First-principles data

Bi₅InHg₂ [Cm, #8] / r2SCAN+rVV10 / total magnetic moment per atom 0.00 Bohr magnetons per atom
Ta6Si5 [Ibam] / r2SCAN / total magnetic moment per atom 0.00 Bohr magnetons per atom
MnC₄N₄H₂₀Te₂ [C2/c, #15] / r2SCAN+rVV10 / total magnetic moment per atom 0.00 Bohr magnetons per atom
Zn₅Ni₆Y₃ [Immm, #71] / r2SCAN / total magnetic moment per atom 0.00 Bohr magnetons per atom
InScTe₃ [R3m, #160] / r2SCAN+rVV10 / total magnetic moment per atom 0.00 Bohr magnetons per atom
AgLi₄F₅ [C2/m, #12] / r2SCAN / total magnetic moment per atom 0.00 Bohr magnetons per atom
Cr₃Fe₂MgO₈ [R3m, #160] / r2SCAN+U / total magnetic moment per atom 0.00 Bohr magnetons per atom
monoclinic Cu₂GeS₃ / r2SCAN+rVV10 / total magnetic moment per atom 0.00 Bohr magnetons per atom
Ti₅HfC₅ [C2/m, #12] / r2SCAN / total magnetic moment per atom 0.00 Bohr magnetons per atom
Pb₂Rb₂Te₃ [C2/c, #15] / r2SCAN+rVV10 / total magnetic moment per atom 0.00 Bohr magnetons per atom
CaLi₄Sb₂ [R-3m, #166] / r2SCAN+rVV10 / total magnetic moment per atom 0.00 Bohr magnetons per atom
HfAsTe [Immm, #71] / r2SCAN+D4 / total magnetic moment per atom 0.00 Bohr magnetons per atom
VZr₂C₃ [Immm, #71] / r2SCAN / total magnetic moment per atom 0.00 Bohr magnetons per atom
BaCoN [Pnma] / r2SCAN / total magnetic moment per atom 0.00 Bohr magnetons per atom
ZrBe [Cmcm] / r2SCAN (remark: the magnetic order is undecided) / total magnetic moment per atom 0.29 Bohr magnetons per atom
ZnLi₄N₂ [Immm, #71] / r2SCAN / total magnetic moment per atom 0.00 Bohr magnetons per atom